According to HSE06@PBE, an ultrathin sheet of tungsten(IV) sulfide has an IP of 5.89 eV.
According to PBEsol, an ultrathin sheet of PtSSe (remark: doubtful) has an IP of 6.31 eV.
According to PW91, an ultrathin sheet of tungsten(IV) telluride has an IP of 4.76 eV.
At the PBE level, a sheet of WSSe (+1.6% biaxial strain in its plane) (remark: doubtful) shows an IP of 5.74 eV.
At the SCAN level, an ultrathin sheet of GeSSe (remark: doubtful) shows an IP of 6.35 eV.
At the PBE0@PBE level, a sheet of W2S3Se (remark: doubtful) shows an IP of 6.34 eV.
At the PBE level, an ultrathin sheet of ordered AlSe₀.₅S₀.₅ (-1% in-plane biaxial strain) shows an IP of 6.02 eV.
At the PBE level, a sheet of Hf3ZrSe8 (+1.5% uniaxial strain along a shortest lattice vector) shows an IP of 5.60 eV.
According to PBE, an ultrathin sheet of AsSbSeTe₂ has an IP of 4.94 eV.
According to PBE, a sheet of Mg2SnBr6 (-0.8% biaxial strain in its plane) has an IP of 6.30 eV.
According to HSE06@PBE, an ultrathin sheet of Sn₃S₄Se₂ (in-plane uniaxial ε = +1.5%, ⊥ shortest lattice translation) has an IP of 6.60 eV.
According to PBEsol, an ultrathin sheet of PbSnI₄ has an IP of 6.12 eV.
According to SCAN, an ultrathin sheet of gallium monoselenide has an IP of 6.03 eV.
At the r2SCAN level, an ultrathin sheet of MnSb₂F₁₂ (+1.5% in-plane uniaxial strain perpendicular to the shortest lattice vector, other dimensions fixed) shows an IP of 8.57 eV.
According to vdW-DF2, a sheet of HfSSe has an IP of 6.19 eV.
At the r2SCAN level, an ultrathin sheet of Bi₂ScSbTe₆ (remark: doubtful) shows an IP of 5.70 eV.
At the PBE+SOC level, an ultrathin sheet of germanium(II) telluride shows an IP of 3.94 eV.
According to PBE0@PBE, an ultrathin sheet of ordered W₀.₅Mo₀.₅Te₂ has an IP of 5.26 eV.
At the PBEsol level, an ultrathin sheet of zirconium nitride bromide shows an IP of 6.35 eV.
According to rev-vdW-DF2, an ultrathin sheet of GeSb₂Se₄ (remark: doubtful) has an IP of 5.81 eV.
At the HSE03 level, an ultrathin sheet of GeSb₂STe₃ (in-plane uniaxial ε = -1.5%, ⊥ shortest lattice translation) (remark: doubtful) shows an IP of 5.14 eV.
At the HSEsol level, an ultrathin sheet of ordered Mo₀.₂₅W₀.₇₅O₂ shows an IP of 7.13 eV.
According to HSE06@PBE, an ultrathin sheet of In₂PBr (+2.4% in-plane biaxial strain) (remark: doubtful: the k-points may have missed a band edge, or a crossing of bands) has an IP of 5.92 eV.
At the HSE06@PBE level, an ultrathin sheet of In₃Al₂GaSe₆ (at the lattice parameters of In₃Al₂GaS₆) (remark: doubtful) shows an IP of 6.01 eV.
At the RPBE level, a sheet of BP shows an IP of 5.06 eV.
At the PBE level, a sheet of PbI2 shows an IP of 6.28 eV.
According to HSE06@PBE, an ultrathin sheet of GeAsSe (+2% in-plane uniaxial strain perpendicular to the shortest lattice vector, other dimensions fixed) has an IP of 6.18 eV.
According to PBEsol, an ultrathin sheet of indium(II) sulfide (in-plane uniaxial ε = +0.75%, ⊥ shortest lattice translation) has an IP of 6.38 eV.
According to HSE06@PBE, a sheet of AgInI2 has an IP of 5.94 eV.
At the MS2 level, a sheet of BN (+0.75% biaxial strain in its plane) shows an IP of 5.92 eV.
According to PBE, an ultrathin sheet of HfSnS₂Se₂ (+1.6% in-plane biaxial strain) has an IP of 6.27 eV.
According to MS2, an ultrathin sheet of ZrSSe has an IP of 6.10 eV.